Computed values

formula & symmetry & system & functional & remark & result & measured \\
\hline
B1 strontium selenide & - & - & PBEsol & - & a 6.204 Å; mass density 4.634 g/cc; ⟨d_NN⟩ 3.102 Å; avg. distance from Sr to its 6 NNs 3.102 Å & a = 6.24 Å (NaCl type), density = 4.54 g/cm³ \\
rhombohedral ordered CdS0.6Se0.4 & R3m, #160 & neutral missing S atom (VS) (site 2 of 3), 30-atom supercell & PBE+D4 & - & calculated maximum bandgap in the neighbourhood of the Fermi energy 0.871 eV; calculated energy of the lowest unoccupied state relative to the highest occupied state 0.871 eV & - \\
monoclinic ordered Si0.5Ge0.5 & Pm, #6 & Sb-on-Ge substitution (SbGe) (site 4 of 6), dopant: Sb, 8.33% & PBE & - & a 6.939 Å; b-axis lattice constant 3.989 Å; cell parameter along the c axis 9.732 Å; average bond length at the dopant site (4 nearest neighbors) 2.628 Å; ΔV/V (per-atom volumes) 2.248 % & - \\
rhombohedral ordered SrS0.25Se0.75(10-10) & R-3m, #166 & 6.3 Å thick film & RPBE & - & electron affinity χ 2.44 eV & - \\
tetragonal TiZrCN(110) & P4/mmm, #123 & 11.2 Å thick film & SevenNet-0 (machine-learned potential) & - & surface energy γ 1.27 J/m2 & - \\
rock-salt LuSe & Fm-3m & (110) surface, 8.0 Å film & PBE+D4 & - & vacuum work function 3.34 eV & - \\
SnGeSb4Te8 & C2/m & - & HSE06@PBE & doubtful: the step to a band edge, which was taken from another method's bands, may not hold here & calculated direct band gap 0.288 eV & - \\
tetragonal cerium nickel borocarbide (CeNi2B2C) & I4/mmm, #139 & (100) face, 5.4 Å thick film & PBEsol & - & vacuum work function 3.92 eV & - \\
monoclinic Hf2TiS6 & C2/m, #12 & - & HSE06 & - & calculated band gap 1.28 eV & - \\
Ba8Bi2AsP & Amm2 & - & PBE & - & atomic volume 41.7 Å3/atom & - \\
E-phase TiNiSi(010) & - & 5.5 Å thick film & SevenNet-0 (machine-learned potential) & - & surface energy γ 1.86 J/m2 & - \\
tetragonal KSnO3 & P4mm, #99 & Pb-on-Sn substitution (PbSn), dopant: Pb, 12.5% & r²SCAN & doubtful & DOS within ~0.4 eV of E_F 0.748 states/eV per atom & - \\